Calculated properties

formula; space group; system; theory; remark; result
aqueous conversion of [Ce(C10H13N2O8)(H2O)2] (distorted dodecahedral, doublet, ligand bound by 2 amine N and 4 carboxyl O, protonated at carboxyl O) to [Ce(C10H13N2O8)] (octahedral, doublet, ligand bound by 2 amine N and 4 carboxyl O, protonated at carboxyl O); -; "balanced by liquid water; ligand, in any protonation state: ethylenediaminetetraacetate"; r2SCAN-D4/SMD//B3LYP-D4 with no outer waters; "not checked against measurements; Ce's f orbital was held fixed, which can move it by several kJ/mol"; standard free energy change ΔG° at 25 °C 15.8 kJ mol⁻¹
Ge(100)-(2×1), with one H on each dimer atom; -; "band of the N-C stretch of CH3 bonded to N (mixed with the C-C stretch of CH3 bonded to C; the lower in wavenumber of 2 such; 3 modes per cell) at the reacting site after the step Ge-H* + Hf(NEtMe)4 → Ge-Hf(NEtMe)3* + HNEtMe, 1.3 nm² cell"; DFT-PBEsol; "not checked against measurements; the product may have lower forms"; infrared intensity per cell for polarization perpendicular to the surface 14 km/mol
hexagonal GaN; -; O–Sn defect pair (O_N–Sn_Ga), in its lowest form at each charge; DFT-r2SCAN; not checked against measurements; "P_min (q = 0), lowest principal value of the elastic dipole tensor Pij (P > 0 for expansion) 9.8 eV; intermediate eigenvalue of the elastic dipole tensor in charge state 0 (positive for lattice expansion) 9.9 eV; P1 in the 0 charge state (elastic dipole principal values ordered P1 ≥ P2 ≥ P3, positive for dilatation of the crystal) 17.6 eV"
β-Si₃N₄(0001) (NH₂: 6.0 nm⁻², NH: 6.0 nm⁻²); -; "band of the Mo-N stretch of N bonded to Mo and Si (mixed with the Si-N stretch of N bonded to Mo and Si; twist of NH2 bonded to two Si; one mode per cell) at the reacting site after the step N-H* + MoF6 → N-MoF5* + HF, 1.5 nm² cell"; DFT-PBEsol; "such values missed their lab check in r2SCAN+rVV10; other bonds also changed, which the equation doesn't show; the product may have lower forms"; harmonic wavenumber 1071 cm⁻¹
MgSiO₃ in non-crystalline form; -; reaction Mg-O + H2 → Mg-H + H-O of one molecule with one Mg-O bond, at one 1.91 Å bond picked for a low transition state, with the attacked Mg bonded to 5 O, and the leaving O to 1 Si and 2 Mg at angles of 88° and 170° to the bond; rev-vdW-DF2 on r2SCAN+rVV10 geometries; "not checked against measurements; a learned potential made the glass; other bonds change too; the search is unsure in glasses with a metal"; insertion energy of the intact molecule from the gas phase to a site beside the bond in the empty glass -0.19 eV
zircon (ZrSiO₄); -; La substituting for Zr; DFT-HSE06; "less sure for a partly filled d or f shell; a lower state may be missing; the host's gap may be too narrow; not checked against measurements"; "(-/+) level relative to the valence band maximum 0.48 eV; (-/+) level's depth below the conduction band minimum 5.98 eV"
an adlayer of CH3 on Al-terminated NiAl(100); -; 1.0 nm² cell; RPBE//rev-vdW-DF2; "not checked against measurements; a forced packing, past saturation"; E_ads per adsorbate at 12.1 nm⁻² (average, negative = bound) -1.17 eV
(110)-oriented GaP with a clean surface; -; "etch step *Ga + *PH2 + HCl(g) → *Ga-Cl + PH3(g) (HCl turning PH2 into PH3; once the site has reacted with 2 HCl), 1.25 nm² cell"; rev-vdW-DF2//r2SCAN+rVV10; "not checked against measurements; a better way to the gas may need less"; ΔE_des of the gaseous product 0.83 eV
a free-standing (101) film of 8 cation layers cut from polar orthorhombic (Pca21) HfO2; -; polar axis c, with 1 × (Cl⁻ added on the positive face and H⁺ added on the negative face) per 36 Å² cell; r2SCAN+rVV10; "not checked against measurements; the bare film is only metastable; sensitive to the arrangement of H"; IP − IP_bare (each from the bulk valence band edge and averaged over both faces) 0.03 eV
HfZrO₄; Pc; Al–Ta defect pair (Al_Hf–Ta_Hf), polar orthorhombic phase, Hf and Zr in alternate (001) planes, charge -1, spin 1/2, about C1 symmetry, nucleus: Ta with 7 O at 1.97 to 2.34 Å, part of the defect and with the most spin; DFT-HSE06; "transition-metal guests' couplings missed their lab check; the orbital term is left out, and may be large; the isotropic part lacks core polarization; in a test radical the isotropic part was over 25% off the all-electron value"; tantalum-181 axial hyperfine constant (A∥ − a)/2 -75.8 MHz
rutile TiO₂; -; Ru substituting for Ti, charge -1, spin 1/2, about D2h symmetry, nucleus: Ti with 6 O at 1.94 to 2.01 Å, 3.57 Å from the atom with the most spin, mean of 4 alike; r2SCAN on HSE06 geometries; not checked against measurements; quadrupole coupling constant eQV_zz/h for titanium-47 -18.8 MHz
α-cristobalite SiO₂(101) with a single-silanol density of 4.9 nm⁻²; -; "band of the Hf-O stretch of O bonded to Hf and La (mixed with the motion of the slab's own bonds; one mode per cell) at the reacting site after the step La-O-H* + Hf(NMe2)4 → La-O-Hf(NMe2)3* + HNMe2 (earlier: LaCp3 binds at O-H and loses Cp as CpH, then H2O replaces the grafted group's Cp with OH, releasing CpH (twice)), 1.6 nm² cell"; r2SCAN+rVV10; "other bonds also changed, which the equation doesn't show; the product may have lower forms; less sure, as it couples to atoms that were held"; contribution of the assigned motion to the band 47 %
CH₃C overlayer on the Al/Cu-terminated η2-CuAl(001) surface, indexed with b < c < a; -; 1.23 nm² cell; rev-vdW-DF2; "the surface itself rearranges; at best metastable in rev-vdW-DF2"; "Φ at 9.7 adsorbates per nm² 3.90 eV; average QTAIM (Bader) charge per adsorbate at 9.7 nm⁻² -1.59 e"
am-InGaZnO₄; -; "O atom (bonded to 2 In and 1 Zn; 2.93 Å from the defect) at an O vacancy holding one H (charge -1; as H on metal; the missing O was bonded to 3 In and 1 Zn; nearest metals In at 1.7 Å, Zn at 1.7 Å, In at 2.1 Å, In at 2.5 Å and Ga at 3.6 Å)"; DFT-r2SCAN; "such values missed their lab check; a learned potential made the glass; it may ionize in a larger cell; metals trap two of the electrons, and in HSE06 such forms are almost never as stable as charge +1"; "¹⁷O C_Q 5.28 MHz; EFG tensor asymmetry 0.53"
the second transition state in the aqueous cleavage of the Ge-Ge bond of GeH(OH)2-GeH3 (a cluster model of germanium) by F⁻ with NH4⁺; -; "3 further explicit waters, etchant at 1 mol/L, its parts already together, direct path with no adduct; at this point: H transfer"; ωB97M-V/SMD//B3LYP-D4; -; "intrinsic atomic orbital (IAO) charge on the Ge center 1.50 e; IAO charge on the leaving Ge -0.09 e"
4H-SiC; -; Al–B defect pair (Al_Si–B_Si), 4H polytype, charge 0, on the Si site with 4 C at 1.88 to 1.89 Å and the Si site with 4 C at 1.89 to 1.90 Å; DFT-r2SCAN; -; "Bader charge of one C atom 3.3 Å from the defect center -2.77 e; average Bader charge of 2 Si atoms 3.9 Å from the defect center 2.70 e; Bader charge of one Si atom 4.4 Å from the defect center 2.73 e; average Bader charge of 2 C atoms 4.5 Å from the defect center -2.66 e"
(CH₃)₂NNH₂* → N(CH₃)₂* + NH₂* on C₆H₆/Mo(110) (C₆H₆ precoverage = 1.7 nm⁻²); -; 1.75 nm² cell; rev-vdW-DF2; "this method missed its lab check on clean surfaces' barriers; the clean surface's cell may differ in width"; transition-state energy relative to that on the clean surface, both referenced to the gas phase 0.31 eV
SiHCl3 adsorbed on Ni-terminated δ-Ni2Si(100) (axes b < a < c) precovered with 22.9 Ni per nm²; -; 1.05 nm² cell; rev-vdW-DF2; "this method missed its lab check on clean surfaces; an adsorbed state may be short-lived; it may split as it lands; it binds differently on the clean surface"; change in E_ads with respect to the pristine surface (positive = less strongly bound) 0.59 eV
amorphous In-Zn oxide (In:Zn = 2:1); -; "O atom (bonded to 4 In; 3.63 Å from the defect) at interstitial H (charge +1; as a hydroxyl; nearest metals Zn at 2.4 Å, In at 2.6 Å, Zn at 2.8 Å, In at 2.9 Å and In at 2.9 Å)"; HSE06 on r2SCAN geometries; "such values missed their lab check; a learned potential made the glass"; ¹⁷O C_Q -2.86 MHz
(100) surface of MgO, initially bare, where 5.7 O per nm² are each replaced by 2 Cl; -; recoil ejection of MgCl from the surface, kick along the outward normal to the group MgCl as a whole with ligands that it shared with its neighbours, which has 5 Mg-Cl and 1 Cl-Mg bonds to the surface and whose Mg lies 1.42 Å below the highest atom, 1.41 nm² cell at 0 K; DFT-r2SCAN; -; average net atomic charge (Bader) per Mg atom bonded to it before the recoil is applied 1.68 e
ruthenium (0001) bearing a complete H adlayer in the fcc positions; -; "Ga atom (in a molecule with no bond to the surface; bonded to 3 C) of intact adsorbed GaEt3, coverage 0.99 per nm²"; r2SCAN on r2SCAN+rVV10 geometries; a charge-transfer final state, so the main line may lie higher; "Bader charge of Ga with the core hole (hole charge included) 1.32 e; Bader electrons gained by the adsorbate upon core-hole creation (overestimates the charge transfer) 0.44"
interstitial oxygen close to the interface of a HfO₂/SiO₂ bilayer on (001)-oriented Si₀.₅Ge₀.₅ biaxially strained to the Si lattice constant; -; 0.8 Å into the amorphous SiO2 from interface 1, the upper (001) face of Si0.5Ge0.5 against SiO2, bonded to 2 Si at charge 0, bonded to 2 Si at charge -2; DFT-r2SCAN; "one site in one model; its rebonding leaves an atom further out short of a bond; not converged with the cell's size; the same calculation in HSE06 missed its lab check"; ε(0/-1) − E_VBM, Si₀.₅Ge₀.₅ 0.38 eV
Al₈SbAs₇; F4̄3m; Na substituting for Al, an ordered alloy, on the 16e site with 4 As neighbours at a mean 2.48 Å; DD-RSH-CAM; -; spectral width of the emission at room temperature (e⁻ capture, initial q = -1) 0.26 eV
hexagonal BN; -; Al–N defect pair (Al_B–N_B), at the measured lattice, charge 0, atom: N with 3 N at 1.42 to 1.50 Å, part of the defect; DFT-r2SCAN; -; "ground-state Bader charge of N 0.01 e; Bader charge difference Δq of N (defective minus pristine crystal) 2.23 e"
surface step CCHCHCHC* → CHCHC* + CHC* on aluminum/copper-terminated θ-CuAl₂(101); -; -; harmonic transition-state theory on rev-vdW-DF2; "this method missed its lab check on barriers; the barrier may be too low, as DFT didn't follow the whole path"; "lg(k_fwd/s⁻¹) at 200 °C 0.5; lg(k_fwd/s⁻¹) at 300 °C 2.9; lg(k_fwd/s⁻¹) at 400 °C 4.5; 300 °C reverse rate constant per site at unit coverages, log10(k/s⁻¹) 6.2"
Hf in place of one Si atom in the top plane of the Si-terminated hexagonal MoSi2(10-11) surface; -; -; rev-vdW-DF2; -; "perpendicular height of hafnium measured from the outermost atoms of the clean surface 0.16 Å; off-site displacement of Hf 0.23 Å; minimum Hf–Si interatomic distance 2.72 Å; minimum Hf–Mo interatomic distance 2.72 Å; Bader charge on Hf 1.11 e; maximal displacement magnitude among host atoms 0.23 Å"
ZrB2; P6/mmm; C migration by the interstitial mechanism, on the way C takes a site of B and pushes that atom out, at the highest saddle for diffusion in three dimensions, C next to 2 B and 2 Zr; DFT-r2SCAN; -; "Bader charge on C -1.75 e; C Bader volume 9.4 Å3"
La₂Si₂O₇ in non-crystalline form; -; reaction Si-O + HBr → Si-Br + H-O of one molecule with one Si-O bond, at one 1.66 Å bond picked as typical, with the attacked Si bonded to 4 O, and the leaving O to 2 Si at an angle of 118° to the bond; r2SCAN+rVV10; "barely checked against measurements; a learned potential made the glass; other bonds change too; probably about 0.2 eV too low, to judge by coupled cluster on molecules; the search is unsure in glasses with a metal; the highest of 3 saddles; a higher saddle may lie on the way"; TS energy (relative to the isolated molecule and bare glass) 1.94 eV
GaSb (F-43m) with Si on 1.56% of the Ga sites (2.7×10²⁰ cm⁻³); -; periodic array of neutral dopants, at the undoped r2SCAN+rVV10 lattice, no spin-orbit coupling; TASK on r2SCAN geometries; not checked against measurements; "VBM energy of the doped crystal relative to the pristine VBM, after alignment at the host cores -0.030 eV; retained spectral weight at the valence band maximum (VBM) 99 %; Si contribution to the valence band maximum 0.1 %; doping-induced conduction band edge shift (aligned at the host cores) -0.100 eV; fraction of spectral weight preserved at the conduction band edge 81 %; Si contribution to the conduction band minimum 3.7 %"
loss of H⁺ and H₂O from [CeF₂(H₂O)₇]²⁺ to give [CeF₂(OH)(H₂O)₅]⁺ in aqueous solution; -; -; r2SCAN-D4/SMD//B3LYP-D4 with no outer waters and a literature proton hydration energy; "the same calculation in ωB97M-V/SMD missed its lab check; the method's mean absolute error on like measurements is 4.0 log units"; dissociation constant (pKa, 25 °C) -1.6
MgZn₃Se₄; P4̄3m; Ba substituting for Zn, an ordered alloy; DD-RSH-CAM; -; "(0/+) level relative to the valence band maximum 0.34 eV; (0/+) level's depth below the conduction band minimum 3.03 eV"
unpassivated Ta(110) surface; -; reaction WCl5 → WCl4* + Cl* (dissociative adsorption), 1.23 nm² cell; rev-vdW-DF2//r2SCAN+rVV10; "not checked against measurements; other bonds change too"; E(product) − E(separated reactants) -8.76 eV